Simulation summary

Mn at the Σ3 (112)[1-10] symmetric tilt grain boundary in bcc Mo, most stable site, one solute atom per 0.73 nm² by DFT-r2SCAN -> shortest Mn-Mo distance from the solute 2.69 Å, net Bader charge of the Mn solute 0.20 e, Hirshfeld magnetic moment of the Mn solute 3.30 μB, site volume of the Mn solute from Voronoi tessellation 15.8 Å^3